Calculated properties

| formula | space group | case | functional | remark | substitutional energy [eV] |
|---|---|---|---|---|---|
| GeS2 | No. 137 | Sn_S, on 1 of 16 sublattice sites | PET-OMat-S (machine-learned potential) | doubtful: it includes the strain energy of another functional's geometry | 0.8 |
| Cu4Ag3 | No. 139 | Cd_Ag (12-fold site), on 1 of 15 sublattice sites | MACE-MPA-0 (machine-learned potential) | - | -0.2 |
| Au3Cu | Pm-3m | Pb substituting for Au, 1 in 24 | OFR2 | doubtful: it includes the strain energy of another functional's geometry | 0.8 |
| CdCN2 | No. 166 | B_C, on 1 of 16 sublattice sites | GGA-PBEsol | - | 0.3 |
| Ga2NP | No. 8 | Si_Ga (site 1 of 6), on 1 of 12 sublattice sites | r2SCAN+SOC | doubtful: it includes the strain energy of another functional's geometry | 0.7 |
| CuGe2As3 | No. 8 | Se_As (next to 2 Cu and 2 Ge), on 1 of 15 sublattice sites | LDA | - | 0.0 |
| InSc3O2 | No. 59 | Ge_In, on 1 of 4 sublattice sites | r²SCAN | - | 0.1 |
| Ca2Bi2O7 | Imma | Ti substituting for Bi (site 2 of 2), 1 in 8 | GGA-PBEsol | - | -5.4 |
| B2 AlNi | - | Be_Ni, on 1 of 16 sublattice sites | GGA-PBEsol | doubtful | 1.5 |
| Co2VSi3 | No. 160 | Ir_Co (next to 5 Si and 3 V), on 1 of 8 sublattice sites | HSE | - | -0.7 |
| HgGeF6 | No. 148 | Zn_Hg, on 1 of 4 sublattice sites | GGA-PBEsol | - | -2.4 |
| IrCu2 | P-3m1 | Ag substituting for Cu, 1 in 18 | SevenNet-0 (machine-learned potential) | - | 0.5 |
| AlCuSeTe | No. 9 | Sb_Te, on 1 of 8 sublattice sites | vdW-DF-cx | doubtful: it includes the strain energy of another functional's geometry | 1.3 |
| NaH2S2O4 | No. 5 | As_S (2-fold site), on 1 of 8 sublattice sites | WC | doubtful: it includes the strain energy of another functional's geometry | 1.2 |
| ZrTiTe4 | P2/m | S substituting for Te (next to 1 Ti and 2 Zr), 1 in 16 | LDA | - | -1.1 |
| Sc2LuLaO6 | No. 44 | Mg_Sc, on 1 of 6 sublattice sites | r²SCAN | doubtful | 4.9 |